GGA-PBEsol predicts that vacancies created by randomly removing Nb atoms in triniobium aluminide (Nb<sub>3</sub>Al) in #223 (6.2 per 100 lattice sites, or 8% of the Nb sites) has an rms displacement u<sub>rms</sub> of atoms from their lattice sites of 0.11 Å and a largest principal strain against the perfect crystal at equal volume, in any cell, uncertain by up to 2 points of 0.8 %.
GGA-PBEsol predicts that randomly placed Ga atoms on Si sites in NiSi in Pnma (3.1 per 100 lattice sites, or 6% of the Si sites) has an rms displacement u<sub>rms</sub> of atoms from their lattice sites of 0.04 Å and a largest principal strain against the perfect crystal at equal volume, in any cell, uncertain by up to 2 points of 0.9 %.